crystal; symmetry; functional; calculated Eg [eV]
WRu2Ir; Cmcm; PBEsol; 0.0
Sr8Te3SeH8; C2/m; DD-RSH-CAM; 2.8